[AM05] LaCuSi2 [R-3m]: energy of formation = -0.5 eV per atom